Simulation summary

Compound & System & Method & Remark & Si 2p XPS peak shift towards higher binding energy from the average position inside the elemental silicon [eV] & ΔE$_{B}$(Si 2p, initial state) relative to the Si interior mean [eV] & Si 2p binding-energy shift due to final-state effects (reference: average line inside the silicon) [eV] \\
\hline
model 2 of the SiO$_{2}$/Si(001) interface & Si atom (bonded to 2 O at 1.62 to 1.64 Å and 2 Si at 2.31 to 2.42 Å; 0.1 Å into the amorphous SiO2 from the interface) in a stack & PBEsol ΔSCF on HSE06 geometries & atoms' shifts narrowly missed their lab check; one small model of the interface; the frozen core made Si's shifts 12% too large in test molecules; includes this model's interface dipole & 1.66 & 0.85 & 0.81 \\